low-density non-crystalline InGaZnO₄ (mass density 5.24 g/cm³), O atom (bonded to 1 In, 2 Ga and 1 Zn; 2.98 Å from the defect) at an O vacancy (charge 0; the missing O was bonded to 1 In, 1 Ga and 1 Zn; nearest metals Ga at 1.5 Å, In at 1.9 Å, Zn at 3.0 Å, Zn at 3.4 Å and Zn at 3.7 Å) | HSE06 on r2SCAN geometries (remark: such values missed their lab check; a learned potential made the glass) | oxygen-17 quadrupolar coupling C_Q: 3.53 MHz